| crystal | symmetry | functional | remark | formation energy from the elements [eV per atom] |
|---|---|---|---|---|
| Bi₃SbSe₃Te₃ | R3m | vdW-DF-cx | doubtful: it includes the strain energy of another functional's geometry | -0.30 |
| Ba₄GeS₅ | I4 | DFT-r2SCAN | - | -1.96 |
| ZrNb₂C₂ | Immm | r2SCAN+SOC | - | -0.79 |
| Ta₂WAl₃ | R3̄m | rMS-RPBEl | - | -0.14 |
| La₃Hg₂ | I4/mmm | AM05 | - | -0.43 |
| Ba₄Ga₄AlSi₃ | I4̄2m | MACE-MPA-0 (machine-learned potential) | - | -0.31 |
| Na₂YBiTe₂Se₂ | P2/m | r2SCAN+D3(BJ)-ATM | - | -1.26 |
| Fe₂GaGe | Fm3̄m | PET-OMat-S (machine-learned potential) | - | -0.03 |